* tetragonal BaLa2O6Sn (space group P4/mmm): r2SCAN energy of formation -2.18 eV per atom